{"compound": "gallium antimonide (GaSb)", "system": "As_{Sb}", "method": "r²SCAN+rVV10", "Bader charge of the As atom (defect charge 0) [e]": -0.71}
{"compound": "rhombohedral barium titanate", "system": "As_{Ba}", "method": "r²SCAN", "Bader charge of the As atom (defect charge +3) [e]": 2.48, "Bader charge of the As atom (defect charge +1) [e]": 1.79}
{"compound": "zinc telluride (ZnTe)", "system": "As_{Zn}", "method": "r²SCAN+rVV10", "Bader charge of the As atom (defect charge +1) [e]": 0.25, "Bader charge of the As atom (defect charge 0) [e]": 0.11, "Bader charge of the As atom (defect charge -1) [e]": -0.06, "Bader charge of the As atom (defect charge -3) [e]": -0.47}
{"compound": "YAl₃N₄", "space_group": "Cm", "system": "As_{Al}, an ordered alloy, on the 2a site with 4 N neighbours at a mean 1.96 Å", "method": "r²SCAN", "Bader charge of the As atom (defect charge +2) [e]": 2.17, "Bader charge of the As atom (defect charge 0) [e]": 1.22, "Bader charge of the As atom (defect charge -2) [e]": 0.16, "Bader charge of the As atom (defect charge -3) [e]": -0.36}
{"compound": "2H-MoSe2", "space_group": "P63/mmc", "system": "As on Mo's site", "method": "r²SCAN+rVV10", "Bader charge of the As atom (defect charge 0) [e]": 0.43, "Bader charge of the As atom (defect charge -1) [e]": 0.44}
{"compound": "silicon carbodiimide nitride (Si₂CN₄)", "space_group": "Aea2", "system": "As_{Si}", "method": "r²SCAN", "remark": "this charge state isn't settled", "Bader charge of the As atom (defect charge -3) [e]": 0.54}
{"compound": "dysprosium oxide (Dy₂O₃)", "space_group": "Ia3̄", "system": "As_{O}", "method": "r²SCAN", "Bader charge of the As atom (defect charge +5) [e]": 1.62, "Bader charge of the As atom (defect charge +3) [e]": 0.46, "Bader charge of the As atom (defect charge +1) [e]": -0.66, "Bader charge of the As atom (defect charge -1) [e]": -1.60}
{"compound": "4H-SiC(0001) with hydrogen surface termination", "system": "neutral As atom on Si's site, 0.98 nm² cell", "method": "r²SCAN+rVV10", "remark": "a state is metallic, and so sensitive to the k-mesh; charges from the smooth valence density", "Bader charge of the As atom (in the top atomic layer) [e]": 1.31, "Bader charge of the As atom (in the third atomic layer) [e]": 1.35, "Bader charge of the As atom (in the fifth atomic layer) [e]": 1.33}
{"compound": "ordered Hf₀.₅Zr₀.₅O₂", "space_group": "Cmmm", "system": "As_{O}, on the 4g site with 1 Hf + 2 Zr neighbours at a mean 2.10 Å", "method": "r²SCAN", "Bader charge of the As atom (defect charge +5) [e]": 1.76, "Bader charge of the As atom (defect charge +3) [e]": 0.72, "Bader charge of the As atom (defect charge -1) [e]": -1.32}
{"compound": "ferroelectric lithium niobate", "system": "As_{O}", "method": "r²SCAN", "Bader charge of the As atom (defect charge +3) [e]": 0.83, "Bader charge of the As atom (defect charge +1) [e]": -0.11, "Bader charge of the As atom (defect charge -1) [e]": -0.94}
{"compound": "1T-hafnium disulfide", "space_group": "P3̄m1", "system": "As_{Hf}", "method": "r²SCAN+rVV10", "Bader charge of the As atom (defect charge -1) [e]": 0.99}